DFT results

compound, symmetry, case, method, remark, result
trigonal Yb₃Si₅, #157, -, BEEF-vdW, -, D(E) averaged from about 0.4 eV below to about 0.4 eV above E_F 0.372 states/eV per atom
trigonal MoVC₂, #164, -, LDA, -, D(E) averaged from about 0.2 eV below to about 0.2 eV above E_F 0.718 states/eV per atom; mean Fermi speed 3.154 10⁵ m/s
tetragonal La₂AgAu₃Sn₄, #115, "neutral antisite silver on the tin sublattice (site 2 of 3), 30 atoms per supercell, pure elements as reference", HSE06, doubtful: it includes the strain energy of another functional's geometry, defect formation energy 0.2 eV
rhombohedral ordered Sr₂.₅Ca₁.₅NiS₆, #155, -, rSCAN, doubtful: it includes the strain energy of another functional's geometry, "energy of mixing ΔE_mix (reference states: Ca₄NiS₆ and Sr₄NiS₆, both in space group R3̄c) 21.04 meV/atom"